First-principles data

Al on In's site next to N on O's site in bixbyite In2O3 [Ia-3] (charge +2, spin 1/2, on the In site with 6 O at a mean 2.19 Å, about C1 symmetry, nucleus: In with 6 O at 2.13 to 2.36 Å, 3.34 Å from the atom with the most spin) was studied in DD-PBE0 on HSE06 geometries, where its quadrupole coupling eQVzz/h of ¹¹⁵In equals 196 MHz and its net spin on the atom (in its Voronoi cell) equals 0.010 electrons.